First-principles data

Compound  Space group  Method  Formation energy from the elements [eV/atom]  measured
Ta4NiAl  I422  r2SCAN  -0.2  -
HfTaAu  P4/nmm  r2SCAN  -0.4  -
NF3  I-43m  r²SCAN+rVV10  -0.6  -
LiBeP  P4/nmm  r²SCAN+rVV10  -0.7  -
Ba(IO3)2·H2O  C2/c  r²SCAN+rVV10  -1.2  formation enthalpy -1337 kJ/mol for Ba(IO3)2(H2O) (monoclinic, 298 K)
KTlSc3Te6  C2  PBEsol  -1.0  -
PtBe2  Fddd  r2SCAN  -0.7  -
AgCuRh2O4  R-3m  r2SCAN  -0.8  -
NaSrBr3  R3c  r2SCAN  -2.2  -
LuSe2  P4/nmm  vdW-DF-cx  -1.5  -
K3Bi3Ti4V2O18  Pm  r2SCAN  -2.5  -
Ta2V4O9  C2/c  r²SCAN+U  -2.6  -